First-principles data

Task: estimate the DFT (PBEsol) result for cleavage through a sheet of Nb on Co sites in the (0001) plane of Co [P63/mmc, No. 194] (4.78 Nb atoms/nm² (1 per 4 primitive surface cells), charge-neutral supercell, cleaved between atomic layers 1.98 Å apart) (remark: not checked against measurements).
Answer: change in the work of rigid separation from the pure host value, per niobium atom -0.03 eV, σ_max of the rigid traction–separation curve 34.9 GPa and relative change in peak traction with respect to the pure crystal -3.8 %